Computed values

formula  system  method  remark  result
α-cristobalite SiO2(101) surface with 4.9 single silanol groups per nm²  band of the Si-O stretch of OH bonded to Si (mixed with the bend of OH bonded to Si; motion of the slab's own bonds; the lower in wavenumber of 2 such; one mode per cell) at the reacting site after the step O-SiMe3* + AlMe3 → O-AlMe2* + SiMe4 (earlier: SiMe3(NMe2) binds at O-H and loses NMe2 as HNMe2), 1.6 nm² per periodic cell  PBEsol  not checked against measurements; the product may have lower forms; rough, from few k-points  per-cell infrared absorption intensity summed over x and y in the surface plane 62 km/mol
a (111) superlattice of perovskite CaTiO3 and CaHfO3  1 and 1 cation planes in turn, stress-free, space group P21/c  DD-PBE0 on r2SCAN+rVV10 geometries  not checked against measurements  theoretical band gap 4.87 eV
alpha-Sb2Te3  substitutional Ca on the Sb site (CaSb)  DD-RSH-CAM + a hydrogenic model with r2SCAN's band mass  an unsure finite-size correction; spin-orbit coupling matters here, and is left out; this method missed its lab check  (0/−) defect level above the top of the valence band 0.00 eV; (0/−) defect level below the bottom of the conduction band 0.28 eV
rearranged form of bare β-Ga2O3(010), then modified (O replaced by 2 Cl: 0.7 per nm²)  recoil ejection of Cl from the surface, momentum imparted along the outward normal to the topmost atom, Cl, held to the surface by 2 Cl-Ga bonds, 1.37 nm² surface cell at 0 K  r2SCAN molecular dynamics  not checked against measurements  recoil energy threshold 5.70 eV; recoil-threshold to frozen-atom-removal energy ratio 1.23